Relaxed structures from a DFT study of Be on Al's site at the As core of the 90° Shockley partial in AlAs (F-43m)

They can include metastable forms and reference structures, such as a clean host or a free molecule. Learned potentials proposed many of the starting structures, and made any amorphous part.

The defect in the dipole's cell (Al287As288Be, charge -1), relaxed in r2SCAN:
576
Lattice="19.6482 -19.728 0.0167 22.0094 19.728 -0.0284 0 0 16.0645" pbc="T T T"
Al 22.734 -16.021 0.011
As 15.681 -13.555 0.01
Al 18.01 -12.731 0.009
As 10.991 -10.263 0.023
As 17.982 -10.268 0.007
As 20.353 -6.986 0.002
Al 8.611 -6.121 0.018
As 29.599 -3.76 0.009
As 8.518 -3.666 0.018
As 22.801 -3.698 -0.002
Al 3.812 -2.861 0.01
Al 18.218 -2.869 0
As 18.587 -0.426 -0.006
Al 1.098 0.418 0.013
Al 7.931 0.407 0.037
As 35.473 2.832 0.01
As 21.2 2.875 -0.005
Al 23.529 3.713 -0.007
Al 37.798 3.709 -0.015
Al 16.688 3.758 -0.001
As 30.653 6.116 0.039
As 16.753 6.2 0.006
As 23.637 6.173 0
Al 19.048 7.002 0.001
Al 25.966 6.988 0.006
Al 32.989 6.975 0.004
As 19.064 9.454 0.006
As 26 9.453 0.001
Al 14.445 10.22 0.026
Al 21.363 10.282 -0.003
Al 28.327 10.282 0.013
As 21.32 12.743 -0.008
As 28.299 12.747 -0.005
Al 16.698 13.478 -0.009
Al 23.627 13.568 -0.011
As 23.51 16.027 -0.024
Al 18.876 16.826 -0.024
As 3.435 -0.415 0.071
Al 30.636 3.63 0.097
As 14.407 12.665 0.057
Al 31.912 -3.037 0.221
Al 13.979 0.618 0.25
As 32.471 -0.622 0.741
Al 11.652 0.609 1.36
As 34.773 -0.62 1.749
As 12.262 -3.573 1.859
As 28.852 -0.481 1.941
Al 24.38 0.424 1.933
As 10.969 2.935 1.919
As 16.976 -16.843 2.013
Al 19.291 -16.013 2.017
As 19.175 -13.556 2.015
As 26.066 -13.524 1.989
Al 14.48 -12.758 2.02
Al 21.489 -12.735 2.013
As 14.478 -10.276 2.014
As 21.455 -10.276 2.01
As 28.338 -10.275 1.994
Al 30.654 -9.519 2.004
Al 9.83 -9.396 2.035
Al 16.818 -9.445 2.016
Al 23.766 -9.448 2.008
As 30.633 -7.086 2
As 16.863 -6.976 2.02
As 23.796 -6.991 2.007
As 9.843 -6.903 2.023
Al 19.205 -6.161 2.011
Al 26.111 -6.192 1.997
Al 12.196 -6.057 1.953
As 5.03 -3.668 2.026
As 19.338 -3.697 2.018
As 26.2 -3.726 2
Al 35.142 -3.055 2.016
Al 21.68 -2.864 2.002
Al 28.51 -2.947 2.009
Al 14.707 -2.813 1.986
As 22.029 -0.411 1.986
Al 17.55 0.409 2.032
Al 39.316 0.432 1.968
As 4.227 2.871 1.998
As 17.77 2.87 2.007
As 24.699 2.876 1.992
Al 34.195 3.587 2.02
Al 20.072 3.705 2.008
Al 27.065 3.677 2.001
Al 6.491 3.758 1.962
Al 13.234 3.803 1.968
As 27.144 6.148 2.009
As 34.15 6.085 2.003
As 13.291 6.239 2
As 20.179 6.164 2.01
Al 8.716 7.016 1.955
Al 15.6 6.99 2.013
Al 22.487 6.999 2.009
As 15.607 9.433 2.029
As 22.521 9.462 2.008
As 29.516 9.45 2.021
Al 17.9 10.252 2.014
Al 24.837 10.29 2.008
As 17.856 12.707 2.011
As 24.808 12.755 2.001
Al 20.146 13.545 2
Al 27.13 13.596 2.005
As 20.033 16.005 1.986
Al 22.32 16.849 1.983
As 21.985 19.304 1.984
Al 32.924 -6.319 2.117
Al 7.357 -2.788 2.059
As 15.274 -0.418 2.064
Al 4.643 0.426 2.054
Al 29.488 6.963 2.05
As 7.023 -0.341 2.178
As 31.765 2.78 2.154
As 32.886 -3.878 2.263
Al 31.08 0.404 2.476
As 11.797 -0.385 3.676
Al 11.205 -2.756 3.928
As 38.111 -0.424 3.919
Al 27.709 0.408 3.899
Al 35.732 0.414 3.885
Al 9.867 3.788 3.949
As 20.442 -16.851 4.023
Al 22.746 -16.022 4.027
As 15.678 -13.564 4.023
As 22.631 -13.566 4.021
Al 18.007 -12.738 4.022
Al 24.932 -12.74 4.014
As 10.993 -10.272 4.035
As 17.983 -10.276 4.02
As 24.888 -10.29 4.015
Al 20.308 -9.455 4.018
Al 27.194 -9.495 4.008
Al 13.319 -9.398 4.015
As 27.187 -7.055 4.015
As 20.35 -6.994 4.016
As 13.342 -6.908 3.994
Al 29.506 -6.347 4.024
Al 22.67 -6.165 4.014
Al 15.705 -6.121 4.026
Al 8.685 -6.003 4.035
As 29.49 -3.925 4.01
As 36.279 -3.776 4.048
As 15.808 -3.654 4.036
As 22.793 -3.704 4.01
As 8.715 -3.488 4.039
Al 3.791 -2.871 4.024
Al 18.194 -2.853 4.023
Al 25.114 -2.884 4.006
As 3.441 -0.42 4.016
As 25.406 -0.425 3.976
Al 1.121 0.423 3.998
Al 14.093 0.397 4.038
Al 20.927 0.419 4.027
As 28.216 2.836 4.033
As 14.323 2.87 3.964
As 21.214 2.875 4.012
As 35.451 2.859 4.009
As 7.565 3.014 3.997
Al 16.622 3.689 4.006
Al 23.542 3.709 4.004
Al 37.794 3.701 3.987
As 16.719 6.148 4.02
As 9.857 6.231 3.959
As 23.651 6.175 4.011
Al 12.154 7.02 4.007
Al 19.021 6.973 4.015
Al 25.98 7 4.015
Al 32.992 6.964 4.019
As 19.05 9.43 4.018
As 12.145 9.455 4.017
As 26.024 9.474 4.013
Al 14.459 10.206 4.047
Al 21.35 10.268 4.015
Al 28.354 10.322 4.021
As 21.308 12.729 4.009
As 28.361 12.81 4.008
Al 16.712 13.493 4.032
Al 23.615 13.558 4.005
As 23.495 16.016 3.993
Al 18.874 16.848 3.985
As 18.584 -0.41 4.08
As 30.65 6.11 4.082
As 14.44 12.642 4.09
Al 30.623 3.625 4.15
Al 31.701 -3.055 4.268
Al 8.046 0.616 4.271
As 31.189 -0.631 4.802
Al 10.368 0.606 5.382
As 28.878 -0.628 5.781
As 34.804 -0.484 5.927
Al 39.297 0.42 5.936
As 10.979 2.938 5.937
As 16.956 -16.852 6.025
Al 19.279 -16.024 6.03
As 19.167 -13.564 6.032
As 26.064 -13.523 6.037
Al 14.514 -12.72 6.031
Al 21.483 -12.743 6.031
As 21.447 -10.284 6.029
As 28.339 -10.274 6.02
As 14.494 -10.249 6.019
Al 23.758 -9.459 6.024
Al 30.649 -9.499 6.049
Al 9.831 -9.399 6.043
Al 16.831 -9.437 6.027
As 16.876 -6.975 6.022
As 23.781 -7.004 6.026
As 9.843 -6.907 6.039
Al 19.214 -6.161 6.026
Al 26.097 -6.221 6.034
Al 12.193 -6.057 6.022
As 26.162 -3.766 6.024
As 5.007 -3.699 6.024
As 19.347 -3.702 6.02
As 12.252 -3.57 6.023
Al 28.474 -3.054 6.017
Al 35.118 -2.952 6.039
Al 21.688 -2.869 6.023
Al 7.321 -2.805 6.03
As 22.045 -0.419 6.028
Al 24.364 0.435 6.007
As 4.218 2.876 6.025
As 17.746 2.866 6.019
As 24.684 2.886 6.02
Al 13.266 3.734 5.982
Al 20.062 3.694 6.015
Al 27.037 3.7 6.022
Al 6.491 3.758 6.03
As 13.285 6.186 6.006
As 20.172 6.157 6.022
As 27.135 6.166 6.03
As 34.197 6.163 6.026
Al 8.718 7.011 5.981
Al 15.589 6.973 6.031
Al 22.484 6.989 6.018
As 22.517 9.452 6.02
As 29.512 9.465 6.036
Al 17.901 10.237 6.029
Al 24.834 10.277 6.019
As 17.866 12.688 6.032
As 24.798 12.739 6.011
Al 20.148 13.55 6.016
Al 27.118 13.573 6.01
As 20.034 16.015 5.997
Al 22.322 16.856 5.999
As 22.001 19.316 5.973
As 30.631 -7.062 6.069
Al 32.933 -6.31 6.116
Al 14.668 -2.791 6.062
As 6.748 -0.408 6.103
Al 4.475 0.415 6.063
Al 17.382 0.419 6.072
Al 34.274 3.696 6.052
Al 29.476 6.985 6.066
As 15.603 9.419 6.055
As 32.904 -3.865 6.2
As 14.995 -0.345 6.185
As 31.943 2.832 6.175
Al 32.59 0.448 6.492
As 10.222 -0.403 7.681
Al 10.839 -2.782 7.936
Al 27.952 0.404 7.925
Al 35.956 0.395 7.889
As 20.433 -16.853 8.041
Al 22.734 -16.021 8.044
As 15.681 -13.555 8.043
As 22.635 -13.56 8.039
Al 18.01 -12.731 8.043
Al 24.926 -12.696 8.033
As 17.982 -10.268 8.04
As 24.902 -10.249 8.034
Al 13.327 -9.424 8.032
Al 20.309 -9.448 8.039
Al 27.217 -9.45 8.034
As 13.37 -6.951 8.009
As 20.353 -6.986 8.04
As 27.235 -6.998 8.043
Al 22.681 -6.164 8.044
Al 8.611 -6.121 8.05
Al 15.723 -6.145 8.032
As 36.272 -3.8 8.027
As 8.518 -3.666 8.05
As 15.855 -3.689 8.027
As 22.803 -3.698 8.034
Al 3.812 -2.861 8.042
Al 18.218 -2.869 8.033
Al 25.132 -2.875 8.035
As 18.587 -0.426 8.026
As 25.566 -0.423 7.955
As 38.261 -0.436 7.975
Al 1.098 0.418 8.045
Al 20.906 0.422 8.014
As 35.473 2.832 8.043
As 7.629 2.881 8.011
As 21.2 2.876 8.027
As 28.247 2.851 8.008
As 14.404 3.016 8.015
Al 23.528 3.713 8.026
Al 37.798 3.709 8.018
Al 9.885 3.772 7.952
Al 16.688 3.758 8.031
As 9.853 6.214 7.985
As 16.753 6.2 8.039
As 23.637 6.173 8.032
Al 12.155 7 8.017
Al 19.048 7.002 8.033
Al 25.966 6.988 8.038
Al 32.989 6.975 8.037
As 12.142 9.439 8.039
As 19.064 9.454 8.039
As 26 9.453 8.033
Al 21.363 10.282 8.029
Al 28.327 10.282 8.045
As 21.32 12.743 8.025
As 28.299 12.747 8.027
Al 16.698 13.477 8.036
Al 23.627 13.568 8.021
As 23.51 16.027 8.008
Al 18.876 16.826 8.01
As 10.991 -10.263 8.055
Al 29.56 -6.24 8.116
As 29.6 -3.761 8.063
As 3.435 -0.415 8.104
Al 7.931 0.407 8.07
Al 30.636 3.631 8.134
As 30.653 6.116 8.072
Al 14.445 10.22 8.062
As 14.407 12.665 8.122
Al 31.912 -3.036 8.272
Al 13.978 0.617 8.282
As 32.472 -0.619 8.778
Al 11.652 0.609 9.392
As 34.775 -0.622 9.782
As 12.261 -3.573 9.891
As 16.976 -16.842 10.046
Al 19.292 -16.012 10.05
As 19.176 -13.555 10.048
As 26.069 -13.522 10.023
Al 21.491 -12.733 10.047
As 14.478 -10.276 10.046
As 21.458 -10.275 10.044
As 28.341 -10.27 10.036
Al 16.817 -9.445 10.049
Al 23.769 -9.443 10.049
As 23.816 -6.989 10.048
Al 19.203 -6.16 10.047
Al 12.195 -6.057 9.985
As 26.211 -3.733 10.037
Al 21.681 -2.864 10.038
Al 14.707 -2.814 10.018
As 28.857 -0.5 9.981
As 22.029 -0.411 10.019
Al 24.381 0.424 9.968
Al 39.316 0.432 10.002
As 4.228 2.872 10.031
As 10.969 2.934 9.953
As 17.77 2.87 10.039
As 24.698 2.877 10.024
Al 20.072 3.705 10.04
Al 27.065 3.678 10.036
Al 6.492 3.761 9.995
Al 13.234 3.801 10.002
As 27.143 6.15 10.042
As 34.15 6.085 10.036
As 13.293 6.235 10.038
As 20.179 6.164 10.042
Al 8.717 7.025 9.991
Al 15.6 6.991 10.047
Al 22.487 7 10.041
As 22.521 9.462 10.04
Al 17.899 10.252 10.048
Al 24.838 10.29 10.04
As 17.86 12.706 10.049
As 24.809 12.755 10.033
Al 20.148 13.545 10.034
Al 27.13 13.596 10.037
As 20.034 16.006 10.019
Al 22.321 16.849 10.015
As 21.986 19.305 10.017
Al 14.48 -12.758 10.052
Al 30.642 -9.457 10.056
Al 9.83 -9.396 10.067
As 16.861 -6.976 10.053
As 9.843 -6.903 10.056
Al 26.147 -6.206 10.089
As 5.03 -3.668 10.058
As 19.337 -3.697 10.05
Al 35.136 -3.058 10.053
Al 28.534 -2.981 10.104
Al 7.357 -2.788 10.092
As 15.274 -0.419 10.096
Al 4.643 0.427 10.086
Al 17.55 0.409 10.064
Al 34.194 3.586 10.054
Al 29.488 6.964 10.083
As 15.606 9.433 10.066
As 29.516 9.451 10.054
As 30.561 -7.038 10.18
Al 32.863 -6.329 10.168
As 7.023 -0.341 10.211
As 31.766 2.777 10.188
As 32.885 -3.882 10.304
Al 31.077 0.4 10.516
As 11.797 -0.386 11.708
Al 27.711 0.404 11.929
Al 35.731 0.413 11.918
Al 24.939 -12.724 12.046
As 24.908 -10.274 12.048
Al 13.319 -9.398 12.047
Al 27.209 -9.428 12.041
As 20.352 -6.994 12.049
As 27.342 -7.004 12.048
As 13.34 -6.908 12.026
Al 22.674 -6.169 12.046
As 29.495 -4.071 12.044
As 22.795 -3.706 12.042
Al 25.121 -2.891 12.038
Al 11.205 -2.756 11.961
As 3.442 -0.419 12.049
As 25.407 -0.427 12.008
As 38.111 -0.424 11.951
Al 1.122 0.425 12.03
As 14.324 2.867 11.996
As 21.213 2.875 12.044
As 35.451 2.858 12.041
As 7.565 3.014 12.029
Al 16.622 3.689 12.038
Al 23.542 3.709 12.036
Al 37.793 3.701 12.019
Al 9.867 3.79 11.982
As 9.858 6.232 11.991
As 23.651 6.175 12.043
Al 12.152 7.03 12.04
Al 19.022 6.972 12.048
Al 25.979 7.001 12.047
As 12.139 9.46 12.049
As 26.024 9.475 12.045
Al 21.35 10.268 12.047
As 21.311 12.729 12.041
As 28.361 12.81 12.04
Al 23.617 13.558 12.038
As 23.496 16.017 12.025
Al 18.873 16.848 12.017
As 20.445 -16.848 12.056
Al 22.748 -16.017 12.059
As 15.678 -13.564 12.055
As 22.638 -13.56 12.053
Al 18.008 -12.738 12.054
As 10.993 -10.273 12.068
As 17.983 -10.276 12.052
Al 20.309 -9.454 12.05
Be 29.497 -6.328 12.054
Al 15.703 -6.12 12.059
Al 8.685 -6.003 12.067
As 36.28 -3.776 12.08
As 15.807 -3.654 12.068
As 8.715 -3.488 12.071
Al 3.791 -2.871 12.057
Al 18.193 -2.852 12.055
As 18.584 -0.41 12.112
Al 14.094 0.395 12.07
Al 20.926 0.42 12.059
As 28.216 2.835 12.066
As 16.72 6.147 12.052
As 30.649 6.11 12.114
Al 32.991 6.963 12.051
As 19.051 9.429 12.051
Al 14.449 10.214 12.079
Al 28.354 10.323 12.054
As 14.432 12.647 12.122
Al 16.701 13.492 12.064
Al 30.622 3.625 12.182
Al 31.651 -3.091 12.3
Al 8.046 0.616 12.303
As 31.182 -0.651 12.833
Al 10.368 0.606 13.414
As 28.873 -0.647 13.805
As 28.343 -10.269 14.043
Al 23.761 -9.454 14.047
As 23.801 -7.002 14.05
As 30.565 -7.011 13.954
Al 26.132 -6.235 14.007
Al 28.49 -3.086 13.991
As 34.802 -0.485 13.959
Al 24.364 0.435 14.035
Al 39.297 0.42 13.968
As 10.98 2.938 13.968
Al 13.266 3.732 14.012
Al 20.062 3.694 14.048
As 13.287 6.183 14.032
Al 8.719 7.021 14.009
As 24.799 12.74 14.044
Al 20.149 13.551 14.047
Al 27.119 13.573 14.042
As 20.035 16.015 14.029
Al 22.323 16.857 14.031
As 22.001 19.317 14.005
As 16.957 -16.852 14.057
Al 19.28 -16.023 14.062
As 19.168 -13.563 14.064
As 26.066 -13.521 14.068
Al 14.513 -12.721 14.063
Al 21.485 -12.741 14.061
As 21.45 -10.283 14.06
As 14.493 -10.25 14.051
Al 9.83 -9.399 14.075
Al 16.83 -9.438 14.059
Al 30.638 -9.435 14.06
As 16.874 -6.976 14.053
As 9.842 -6.907 14.071
Al 32.871 -6.32 14.128
Al 19.212 -6.161 14.055
Al 12.192 -6.057 14.055
As 26.167 -3.774 14.053
As 5.007 -3.699 14.056
As 19.346 -3.702 14.052
As 12.252 -3.57 14.055
Al 35.111 -2.955 14.066
Al 21.688 -2.869 14.051
Al 7.321 -2.805 14.062
Al 14.668 -2.791 14.095
As 6.748 -0.408 14.135
As 22.045 -0.419 14.059
Al 4.475 0.417 14.095
Al 17.382 0.419 14.104
As 4.218 2.878 14.057
As 17.746 2.866 14.052
As 24.683 2.887 14.052
Al 27.036 3.701 14.051
Al 34.272 3.694 14.083
Al 6.492 3.761 14.061
As 20.172 6.157 14.055
As 27.135 6.167 14.061
As 34.196 6.161 14.058
Al 15.589 6.975 14.062
Al 22.484 6.989 14.051
Al 29.476 6.986 14.098
As 15.603 9.42 14.083
As 22.517 9.452 14.053
As 29.511 9.466 14.068
Al 17.899 10.237 14.06
Al 24.834 10.277 14.052
As 17.869 12.688 14.059
As 32.902 -3.87 14.222
As 14.996 -0.346 14.218
As 31.943 2.827 14.204
Al 32.583 0.439 14.514
As 10.222 -0.403 15.714
Al 27.95 0.404 15.937
Al 35.955 0.395 15.918
Al 27.217 -9.45 16.048
As 13.37 -6.951 16.041
Al 29.56 -6.24 16.025
Al 25.129 -2.874 16.048
Al 10.839 -2.782 15.969
As 25.565 -0.422 15.985
As 38.26 -0.435 16.007
Al 20.906 0.422 16.046
As 7.629 2.881 16.042
As 28.247 2.851 16.036
As 14.404 3.017 16.047
Al 9.885 3.772 15.982
As 9.853 6.214 16.012
Al 12.155 7 16.036
As 12.142 9.439 16.036
As 20.433 -16.853 16.073
As 22.635 -13.56 16.071
Al 24.926 -12.696 16.061
As 24.902 -10.249 16.062
Al 13.327 -9.424 16.064
Al 20.309 -9.448 16.067
As 27.235 -6.998 16.057
Al 22.68 -6.164 16.056
Al 15.723 -6.145 16.064
As 36.271 -3.8 16.054
As 15.855 -3.689 16.06
